Calculated properties

We ran r2SCAN meta-GGA on Mn3IrH (P-4m2) and found that its formation energy is -0.24 eV per atom.